First-principles data

DFT-r2SCAN gives the neutral point defect V_Y in Y2ZrO5 (C2/c) (32 atoms per supercell) a total spin moment per cell of 3 μB and a largest local spin magnetic moment μ_spin of 0.842 μB.

r2SCAN+D4 gives the neutral point defect V_Ca in CaMg2PAs (P3m1) (45 atoms per supercell) (remark: doubtful: the moment doesn't fit the electron count, so bands are partly filled on this k-mesh) a total spin moment per cell of 1.204 μB and a largest local spin magnetic moment μ_spin of 0.091 μB.